PBEsol run on Ni3Sn(100) (Pmmn, No. 59), film 6.3 angstroms in thickness finished: surface energy = 1.69 J/m2
MACE-MPA-0 (machine-learned potential) run on LaTe2 (Pma2), (100) surface, 20.3 Å film (remark: doubtful) finished: surface energy = 0.56 J/m2
r²SCAN+D3(BJ)-ATM run on Ga2AlAs3 (Imm2), (100) surface, 8.0 Å film finished: surface energy = 0.87 J/m2
PET-MAD-S 1.6 (machine-learned potential) run on Zr3Si(110) (P4_2/n, No. 86), film 7.7 angstroms in thickness finished: surface energy = 1.92 J/m2
PET-OMAD-S (machine-learned potential) run on ScB2N3(110) (C2/m, No. 12), film 7.6 angstroms in thickness finished: surface energy = 1.58 J/m2
PBE run on α-Rh2O3(0001), film 6.9 angstroms in thickness (remark: doubtful: it includes the strain energy of another functional's geometry) finished: surface energy = 1.23 J/m2
PBE run on ordered Hf0.5Zr0.5O2(010) (Cmmm, No. 65), film 3.5 angstroms in thickness finished: surface energy = 1.85 J/m2
SevenNet-0 (machine-learned potential) run on AuCd3(111) (Pm-3m, No. 221), film 4.9 angstroms in thickness finished: surface energy = 0.39 J/m2
LDA run on Ti2AgIn(110) (P4mm, No. 99), film 7.0 angstroms in thickness finished: surface energy = 1.51 J/m2
PBE run on TiNiSi4(11-20) (R-3m, No. 166), film 3.6 angstroms in thickness (remark: doubtful: it includes the strain energy of another functional's geometry) finished: surface energy = 1.50 J/m2
r2SCAN run on NiB(001) (Cmcm, No. 63), film 7.4 angstroms in thickness (remark: doubtful: it includes the strain energy of another functional's geometry) finished: surface energy = 2.68 J/m2
PBEsol run on HfPdBi(110) (I4mm, No. 107), film 9.6 angstroms in thickness (remark: doubtful: it includes the strain energy of another functional's geometry) finished: surface energy = 1.17 J/m2